Calculated properties

With DFT-r2SCAN, we obtain for NbO4W(010) surface (Cmmm) (film thickness 10.6 Å) a work function φ of 4.6 eV.
With MACE-MPA-0 (machine-learned potential), we obtain for CoGePtSi (P21) a softest optical mode frequency at q = 0 (negative if unstable) of 73.80 1/cm.
Calculations on a neutral oxygen vacancy (next to 6 Mg) in CdMg5O6 (C2/m) (36 atoms per supercell, pure elements as reference) with DFT-PBE yield a defect formation enthalpy ΔHf of 6.5 eV.
Calculations on Pb4SSeTe2 (C2/m) with DFT-PBEsol yield a softest optical mode frequency at q = 0 (negative if unstable) of 37.74 1/cm.
Calculations on the (11-20) surface of BaAgAs (P63/mmc) (9.0 Å film) with optB88-vdW yield a calculated band gap of 0.3 eV.
With DFT-PBEsol, we obtain for BNi (Cmcm) a DOS near EF (about ±0.2 eV) of 0.285 states/eV per atom and a ⟨vF⟩ of 4.568 10⁵ m/s.
With DFT-PBE, we obtain for AsCrKS7Sb (P1) a net magnetization of 0.3 Bohr magnetons per atom.
Calculations on Hf2GeSiO8 (I-4) with HSE06@PBE yield a calculated band gap of 6.3 eV.
Calculations on Ag3Na5Se4 (P-43m) with DFT (LDA) yield an incompressibility of 45 GPa.
Calculations on hexagonal close-packed Tl(0001) surface (film thickness 11.1 Å) with DFT-PBE yield a DOS near EF (about ±0.2 eV) of 0.467 states/eV per atom.
Measurements on bulk Se2Ta (phase not stated) find a band gap of 0 eV (a metal, no gap). With PBE+D3(BJ), we obtain for a sheet of 6R-Se2Ta (R3m) (2-layer) a calculated band gap of 0.0 eV.
Calculations on CrGe2S3 (Immm) with DFT-r2SCAN yield a net magnetization of 0.7 Bohr magnetons per atom.
With PBE+D3(BJ), we obtain for a neutral Cu interstitial in W2Mo2S3Se5 (Pm) (24-atom cell) a largest displacement magnitude among host-lattice atoms of 0.170 angstrom.
With PBE+D3(BJ), we obtain for a sheet of Ga5InS2Se4 (Cm) (2-layer) (remark: doubtful) an ionization potential (IP) of 5.6 eV.
Calculations on a neutral W-on-Mo antisite (site 2 of 2) in Zr3WMo2N6 (P1) (36-atom cell, from the pure elements) with PET-OMAD-S (machine-learned potential) yield a defect formation enthalpy ΔHf of 0.6 eV.
With r2SCAN+rVV10, we obtain for a sheet of BiSScTe2 (R3m) (1L nanosheet) a harmonic mean of the directional hole effective masses of 0.536 m_e.
Calculations on copper substituting for nickel (site 2 of 2) in CoNi2RuSi8 (P2/m) (substitution level 1/4) with DFT-PBE yield a ΔE_sub of 1.5 eV.
With EAM (force field), we obtain for CoFe2Ni (Cmcm) (remark: doubtful: it relaxed to a cell whose proportions differ from the given one's by over 8%) an average volume per atom of 11 Å^3/atom.
Calculations on a neutral scandium vacancy (site 1 of 4) in ordered Sc0.875Al0.125N (C2/m) (simulation box of 32 atoms) with DFT-PBEsol yield a calculated widest gap in the density of states around EF of 0.512 eV and a calculated HOMO-LUMO energy gap ΔEHL of 0.000 eV.
Calculations on AlGa5P6(010) surface (Cm) (film thickness 5.8 Å) with revPBE+D3(BJ) yield an ionization potential (IP) of 5.5 eV.
Calculations on GaO3Sc(100) surface (C2/m) (film thickness 6.3 Å) with DFT-PBE yield an E_surf of 0.5 J m-2.
Calculations on sulfur substituting for phosphorus in AsBaCa2P (P4mm) (substitution level 1/6) with DFT-PBE yield a calculated widest gap in the density of states around EF of 1.608 eV and a calculated HOMO-LUMO energy gap ΔEHL of 0.000 eV.
Calculations on a sheet of Bi2SSeTe (R3m) (1 layer) with DFT (LDA) (remark: doubtful: it includes the strain energy of another functional's geometry) yield a formation energy of -0.3 eV atom⁻¹.
Calculations on carbon substituting for nitrogen (next to 6 Zr) in N3NbZr2 (P-3m1) (substitution level 1/12) with DFT-PBE yield a length of lattice vector a of 3.215 angstrom, a unit-cell parameter c of 7.858 angstrom, a ⟨dNN⟩ (dopant site, 6-fold coordination) of 2.286 angstrom and a relative variation of the volume per atom of 0.624 %.